Computed values

| Crystal | Space group | Functional | Re(ε) at 633 nm | Imaginary part of the dielectric function at 633 nm |
|---|---|---|---|---|
| copper indium fluoride Cu2InF8 | No. 97 | r2SCAN meta-GGA | 3.1 | 0.35 |
| niobium ruthenium rhodium germanide NbRuRhGe | No. 119 | r2SCAN meta-GGA | 15 | 28 |
| intermetallic Ti2Bi | No. 139 | r2SCAN meta-GGA | 6.4 | 29 |
| Mg5In4 | I4/mmm | r2SCAN meta-GGA | -37 | 21 |
| intermetallic La3Pt8In | No. 160 | r2SCAN meta-GGA | 6.1 | 22 |
| intermetallic Y5Mg2Ni2 | No. 64 | r2SCAN meta-GGA | -5.4 | 18 |
| intermetallic NbVMoRu | No. 99 | r2SCAN meta-GGA | -2.2 | 35 |
| lanthanum yttrium arsenide LaY4As5 | No. 12 | r2SCAN+rVV10 | 8.2 | 10 |
| intermetallic CuSn2 | No. 62 | r2SCAN meta-GGA | -30 | 27 |
| intermetallic Ca3Rh2In3 | No. 189 | r2SCAN meta-GGA | -4.2 | 11 |
| intermetallic Y4CuGa12 | No. 229 | r2SCAN meta-GGA | -16 | 35 |
| magnesium hafnium rhodium boride Mg2HfRh5B2 | No. 127 | r2SCAN meta-GGA | 2.8 | 19 |
| intermetallic CaMgAgGa2 | No. 119 | r2SCAN meta-GGA | -3.9 | 14 |
| niobium carbide Nb3C2 | No. 167 | r2SCAN meta-GGA | 3.5 | 29 |
| SrCaAu4Sn2 | R-3m | r2SCAN meta-GGA | -16 | 13 |
| cadmium bismuth antimonide CdBiSb | No. 5 | r2SCAN+rVV10 | -4.1 | 40 |
| intermetallic Ba4MgZn | No. 123 | r2SCAN meta-GGA | -4.7 | 7.4 |
| zirconium cobalt silicide Zr2Co2Si | No. 15 | r2SCAN meta-GGA | -3.4 | 25 |
| intermetallic CaPd5Ga2 | No. 71 | r2SCAN meta-GGA | -3.8 | 22 |
| zirconium zinc carbide Zr3ZnC | No. 65 | r2SCAN meta-GGA | 0.61 | 19 |
| Sc5RuIn2 | Pbam | r2SCAN meta-GGA | -0.60 | 16 |
| MoNi9Ge2 | P4/mmm | r2SCAN meta-GGA | -8.1 | 29 |
| palladium zirconium sulfide PdZr3S6 | No. 148 | r2SCAN meta-GGA | 3.9 | 6.4 |
| yttrium indium nitride Y3InN | No. 221 | r2SCAN meta-GGA | 3.3 | 25 |
| scandium cobalt germanide ScCoGe | No. 129 | r2SCAN meta-GGA | 3.2 | 15 |
| Ta6NiRu5 | Immm | r2SCAN meta-GGA | 4.6 | 24 |
| intermetallic Zr2AgGa2 | No. 127 | r2SCAN meta-GGA | 2.1 | 21 |
| intermetallic Nb6Mo5Pt | No. 71 | r2SCAN meta-GGA | -11 | 33 |
| Au4GeBi | No. 216 | r2SCAN meta-GGA | -0.17 | 21 |
| AgSbTeSe | No. 8 | r2SCAN+rVV10 | -7.1 | 16 |
| nickel fluoride Ni2F5 | No. 12 | r2SCAN+U | 0.91 | 2.6 |
| Cu2HgGeTe3S | No. 8 | r2SCAN+rVV10 | 8.6 | 8.0 |